Simulation summary

Formula  System  Method  Remark  Result
Pca2_1 HfO₂ (011) slab in vacuum (4 cation layers)  polar axis c, with 3 H2O taken up on each face and 1 × (H⁺ taken off on the positive face and H⁺ added on the negative face) per 37 Å² cell  HSE06 on r2SCAN+rVV10 geometries  not checked against measurements  surface energy per unit area (mean of both faces, relative to the crystal and free H2O at 0 K) -0.09 J/m²; E_rel w.r.t. monoclinic P21/c bulk and H₂O(g) at 0 K 19.7 meV per cation; energy of the parent bulk crystal relative to the bulk monoclinic (P21/c) phase 72.4 meV per cation; H₂O adsorption energy per cell relative to the bare film (negative = favorable) -8.360 eV
a free-standing (110) film of 8 cation layers cut from monoclinic (P21/c) ZrO2  with 4 H2O taken up on each face per 39 Å² cell  r2SCAN on r2SCAN+rVV10 geometries  the same calculation in r2SCAN+rVV10 missed its lab check  surface energy per unit area (mean of both faces, relative to the crystal and free H2O at 0 K) -0.62 J/m²; adsorption energy per H₂O relative to the bare film (negative if favorable) -1.271 eV